r2SCAN run on cubic gallium phosphide, Mg(Ga)-V(P) pair, charge +2, atom: Ga with 3 P at 2.29 to 2.30 Å, 2.9 Å from the defect finished: ground-state partial charge on gallium from Bader analysis = 0.73 e, shift in the QTAIM atomic charge of Ga from its value in the defect-free crystal = -0.07 e
harmonic transition-state theory on RPBE//rev-vdW-DF2 run on decomposition of surface-bound CH3OH to surface-bound CH3O and H on Ru(0001) with 5.9 coadsorbed CH3 per nm², 1.02 nm² cell (remark: any barrier to entering the layer is left out) finished: common logarithm of the reaction probability per surface collision from the gas phase at 300 °C, layer blocking not included = -9.0
r²SCAN+rVV10//rev-vdW-DF2 run on dissociation of adsorbed HCOOH to adsorbed HCOO and H on Ir(211) with 1.6 preadsorbed acetylacetonate ligands per nm², 1.82 nm² cell, acac: acetylacetonate (remark: the same calculation in rev-vdW-DF2 missed its lab check on clean surfaces' barriers; the layer has a lower arrangement that the search missed; counts from the reactant's rearranged layer; the top may be too high, as its layer is in a higher form than the reactant's; the search may have missed a lower arrangement of the layer; any barrier to entering the layer is left out) finished: energy of the activated complex relative to the reactant in the gas phase = -0.87 eV
r²SCAN on r²SCAN+rVV10 geometries run on hydroxylated monoclinic ZrO2(001), with 7.5 bridging OH per nm², surface O atom (bonded to 2 Zr, and to Al of the adsorbate; 0.1 Å below the adsorbate-free surface's top heavy atom) beside the adsorbed product of the step O-H* + AlEt3 → O-AlEt2* + C2H6, coverage 0.93 per nm² (remark: the product may have lower forms) finished: Bader effective charge of oxygen in the ground state = -1.43 e, Bader charge on core-ionised O, counting the hole's positive charge = -0.86 e
HSE06 on r²SCAN geometries run on Tl-doped 4H-SiC (P6₃mc, 1.56% of Si sites substituted, 7.6×10²⁰ cm⁻³), periodic array of neutral dopants, site beside 4 C (hexagonal), at the undoped r2SCAN lattice, site symmetry 3m, no spin-orbit coupling (remark: not checked against measurements; another form is close in energy, and other methods may prefer it) finished: unfolded valence-band group velocity relative to the undoped host at the one-hole-per-dopant Fermi level = 0.87, retained spectral weight of the unfolded valence band at the energy corresponding to one hole per dopant = 61 %, percentage of valence-band character on Tl at the hole Fermi level for one hole per dopant = 4.5 %, pristine-crystal projected weight of the VB on the substituted atom at the level one hole per dopant would reach = 0.4 %
LDA run on titanium-doped Hf0.5Zr0.5O2 in the polar Pca2_1 phase, Ti on 12.5% of cation sites, (111) film at +2% biaxial strain, one quasi-random Hf14Zr14Ti4O64 cell, single domain, axis 1 the long one and 3 along the polarization as counted from fluorite (remark: not checked against measurements) finished: stress-form piezoelectric constant (e33) = -2.42 C/m², stress-form piezoelectric constant (e31) = -3.92 C/m², stress-form piezoelectric constant (e32) = -2.75 C/m², stress-form piezoelectric constant (e15) = -0.67 C/m², stress-form piezoelectric constant (e24) = 0.64 C/m²
r²SCAN on r²SCAN+rVV10 geometries run on a-Al2O3 functionalized with OH at 7.2 groups/nm², reacted atomic N (turned into NH (with H from the slab, on O)), coverage 0.90 per nm² (remark: one small patch, and a learned potential made the glass; the surface is metastable, as it has a lower form; other products may be lower) finished: vacuum level with the adsorbate relative to that of the adsorbate-free surface = -0.09 eV
CCSD(T)//ωB97X-D3(BJ) run on gas-phase dissociative electron attachment e⁻ + MoOCl(OiPr) → MoOCl⁻ + OiPr (remark: not checked against measurements; some of this molecule's thresholds have a large triples correction; a ground state's spin is unsure) finished: thermodynamic threshold (T = 0 K) = 2.79 eV
transition-state theory on HSE06-D3(BJ)//r²SCAN+rVV10 run on Ge(100)-(2×1), with one SH and one H on each dimer, and every SH on the same side of the row, reaction S-H* + InMe3 → S-InMe2* + CH4 (first ligand exchange), 1.28 nm² cell (remark: r2SCAN+rVV10 missed its lab check on barriers) finished: lg(r/s⁻¹) per free surface site, gas → TS, 1 Torr, 100 °C = 1.0, lg(r/s⁻¹) per free surface site, gas → TS, 1 Torr, 200 °C = 0.6, lg(r/s⁻¹) per free surface site, gas → TS, 1 Torr, 300 °C = 0.4, lg(r/s⁻¹) per free surface site, gas → TS, 1 Torr, 400 °C = 0.3, log10(k/s⁻¹) from the adsorbed state at 100 °C = 4.3, log10(k/s⁻¹) from the adsorbed state at 200 °C = 6.1
HSE06 run on zinc-blende AlAs (F-43m), Te on As's site next to a vacancy of As, in its lowest form at each charge (remark: the pair may not be bound; not checked against measurements) finished: (+2/0) charge transition level above the VBM = 0.92 eV, dε(+2/0)/dP, referenced to the VBM = -53 meV/GPa, pressure derivative of the (+2/0) level depth below the conduction-band minimum = 32 meV/GPa
rev-vdW-DF2 on r²SCAN+rVV10 geometries run on SiOCN (amorphous, 11 at% H, model formula Si40O40N18C10H14), reaction Si-C + H2S → Si-SH + H-C of one molecule with one Si-C bond, at one 2.03 Å bond picked for a low transition state, with the attacked Si bonded to 1 O, 1 N and 2 C, and the leaving C to 4 Si at angles of 99°, 115° and 116° to the bond (remark: the same calculation in r2SCAN+rVV10 missed its lab check on reaction energies; the glass is a bond-switching model) finished: reaction energy ΔE referenced to the isolated molecule and the bare glass, negative if favorable = 0.42 eV
LAK on r²SCAN geometries run on amorphous In-Ga-O with In:Ga = 1:2, O atom (bonded to 1 In and 2 Ga; 2.99 Å from the defect) at an O vacancy (charge 0; the missing O was bonded to 3 In and 1 Ga; nearest metals Ga at 1.8 Å, In at 2.0 Å, In at 2.0 Å, In at 2.8 Å and In at 3.6 Å) (remark: such values missed their lab check; a learned potential made the glass) finished: ¹⁷O NMR quadrupolar coupling parameter C_Q = 3.79 MHz